Calculated properties

[r²SCAN] CuV2Te4 (C2/m): mean distance between the copper site and the 6 closest atoms = 2.794 Å
[r2SCAN+rVV10] CuI6Mg2 (No. 12): mean distance between the copper site and the 6 closest atoms = 2.818 Å